According to MACE-MPA-0 (machine-learned potential), monoclinic B₂C₂La₃O₂ (No. 12) has a volume of 15 Å³ per atom.

At the GGA-PBEsol level, monoclinic Al₄Ir₃Ti (No. 10) (on the lattice of Ir3CuAl4) shows a density of states within about 0.2 eV of the Fermi level of 0.404 states/eV per atom.

At the HSE06+D3(BJ) level, monoclinic ordered Hf₀.₅Ti₀.₅Te₂ (No. 13) (remark: doubtful: it includes the strain energy of another functional's geometry) shows a formation energy of -0.9 eV per atom.

According to MACE-MPA-0 (machine-learned potential), VMoPtNi (Pmmm) has a volume of 14 Å³ per atom.

At the GW (G₀W₀@r²SCAN) level, orthorhombic BiLi₉Sb₂ (No. 71) (+1.5% biaxial strain in the (001) plane) (remark: doubtful: the k-mesh, or the interpolation on it, may be too coarse) shows a theoretical band gap of 1.0 eV.

At the vdW-DF-cx level, hexagonal MoReTe₄ (No. 187) shows a spin polarisation near the Fermi level of 12.44 % and a largest spin moment on one atom of 0.349 μB.

According to GGA-PBEsol, Ca2UAs2O10 (C2/m) has a volume of 14 Å³ per atom.

According to HSE06@PBE, a sheet of InTe (on the lattice of InSe) has a theoretical band gap of 1.8 eV.